vdW-DF3-opt1 run on CaPt₃P (Pm), neutral calcium vacancy defect (Vac_{Ca}), 30-atom cell, μ_i = μ_i(pure element) (remark: doubtful: it includes the strain energy of another functional's geometry) finished: energy of formation = 3.84 eV
HSE06+D3(BJ) run on In₃GaSe₂S₂ (P3m1), aluminum dopant on an indium site (Al_{In}) (site 4 of 6), 1 out of 18 (remark: doubtful: it includes the strain energy of another functional's geometry) finished: ΔE_sub = -0.70 eV
DFT (PBEsol) run on La₂BiO₂ (I4/mmm) finished: density of electronic states g(E) within roughly 0.4 eV on either side of the Fermi level = 0.160 states/eV per atom
DFT (LDA) run on KTO (R3̄), neutral lithium interstitial (Liᵢ), 40 atoms/cell finished: calculated max. energy gap near E_F = 3.852 eV, calculated highest occupied to lowest unoccupied eigenvalue gap = 0.000 eV; vs observed: KTaO3 (Pm-3m): band gap 3.6 eV (n-type)
hybrid DFT (HSE06) run on Bi₃Te₂Se₂ (C2/m), (1 1 0) surface plane, film thickness 8.3 Å finished: calculated E_g = 0.30 eV
DFT (PBEsol) run on Fe₅W₃B₈ (C2) finished: density of electronic states g(E) within roughly 0.4 eV on either side of the Fermi level = 0.635 states/eV per atom, spin polarization near the Fermi level = -26.78 %, largest local magnetic moment (spin contribution) = 1.569 μB, energy of mixing ΔE_mix (reference states: WB and FeB, both in space group I41/amd) = 76.78 meV per atom
DFT (LDA) run on YBiO₂I₂ (P4mm), freestanding sheet, 3 ML (remark: doubtful) finished: E_vac − E_VBM = 6.35 eV
HSE12s run on Ti₂V₃W (R3̄m) (remark: doubtful: it relaxed to a cell whose proportions differ from the given one's by over 8%) finished: atomic volume = 15.1 Å3/atom